{"compound": "S substituting for Al at the coincidence interface of NiAl(110) with two sheets of graphene", "system": "most stable site, one solute atom per 1.04 nm², matched at 9:20 surface cells, rotated by 30°, graphene strained by 0.8% and -1.2%", "method": "r²SCAN+rVV10", "remark": "an idealized interface, with no sites tried inside the graphene", "d_min(S-Ni) at the S solute [Å]": 2.20, "d_min(S-Al) at the S solute [Å]": 2.30, "Bader charge on the S solute atom [e]": -1.00, "volume of the Voronoi polyhedron around the S solute [Å³]": 17.7}